Calculated properties

[r2SCAN] Al3La9O2(0001) surface (P-3m1), terminated by La3Al over O: direction-averaged surface stress (tensile positive) = 1.2 N/m
[r2SCAN with HSE06 band edges] BeSiAsP (I212121), P vacancy, in the growth that favours it most: E_form (EF at midgap) = 2.54 eV
[r2SCAN] In2Y6N(111) surface (Fm-3m), terminated by Y3In over N: surface energy = 1.0 J m⁻²
[r2SCAN] CuLaCaSe2S(010) surface (Cmcm), terminated by Ca over 2 Se, from the bulk band edges: ionisation energy = 4.0 eV